Computed values

r2SCAN gives substitutional As on the Ga site (As_{Ga}) in cubic gallium phosphide (lowest-energy configuration for each charge state) (remark: not checked against measurements) an Ω_rel at q = 0 of 9.2 Å³, a strain derivative of the formation energy in charge state 0 under tensile biaxial strain in the (001) plane of -58 meV/% and a formation energy change per unit tensile strain under [110] uniaxial stress, defect charge 0 of -29 meV/%.